DFT results

a 6-atom Bi cluster on Mo(110), with half a layer of O in threefold hollows (2×1), lowest form found, unreacted with the surface by DFT-PBEsol (remark: the same calculation in r2SCAN+rVV10 missed its lab check; a larger cell may hold a lower, longer shape; rests on an intact structure that is metastable against reacting with the surface; the flat form isn't level) → binding energy of one atom to the rest of the adsorbed cluster, relative to an isolated adatom (positive if bound) 0.00 eV
Zn_3 cluster on α-cristobalite SiO2(101) (2.4 OSiMe3/nm², 2.4 OH/nm²), lowest form found, unreacted with the surface by rev-vdW-DF2 (remark: the same calculation in r2SCAN+rVV10 missed its lab check; an atom lies within the surface; may include a change of the surface itself; includes the cost of raising sunken adatoms to the surface) → binding energy of one atom to the rest of the adsorbed cluster, relative to an isolated adatom (positive if bound) 0.13 eV
a 6-atom Re cluster on bare GaN(10-10), lowest form found, unreacted with the surface by DFT-PBEsol (remark: the same calculation in r2SCAN+rVV10 missed its lab check; a larger cell may hold a lower, longer shape; rests on an intact structure that is metastable against reacting with the surface; the program warned about an electronic state; the flat form isn't level) → binding energy of one atom to the rest of the adsorbed cluster, relative to an isolated adatom (positive if bound) 3.88 eV
a 6-atom Fe cluster on bare β-Si3N4(0001), lowest form found, unreacted with the surface by r²SCAN+rVV10 (remark: this method missed its lab check; an atom lies within the surface; its magnetic state differs between methods; the surface is metastable, as it has a lower form; the flat form isn't level) → binding energy of one atom to the rest of the adsorbed cluster, relative to an isolated adatom (positive if bound) -0.12 eV
Bi_3 on clean RuO2(110), lowest form found, unreacted with the surface by DFT-PBEsol (remark: the same calculation in r2SCAN+rVV10 missed its lab check; includes a change of the slab's own moment; the slab's magnetism may be an artefact) → binding energy of one atom to the rest of the adsorbed cluster, relative to an isolated adatom (positive if bound) 0.56 eV